Simulation summary

Compound  Space group  System  Method  Result
wurtzite MgO  P63mc  point defect Ga_Mg, 1 in every 18 substituted  DFT (PBEsol)  ΔE_sub 3.05 eV
hexagonal Nb4AlC3 (niobium aluminum carbide)  P63/mmc  -  SCAN  D(E) averaged from about 0.4 eV below to about 0.4 eV above E_F 0.294 states/eV per atom